| Formula | Space group | Method | Remark | ΔH_mix relative to CsNaPo (P4/nmm) and CsNaTe (P4/nmm) [meV/atom] |
|---|---|---|---|---|
| Cs2Na2PoTe | Imma | SCAN+rVV10 | doubtful: it includes the strain energy of another functional's geometry | 1.244 |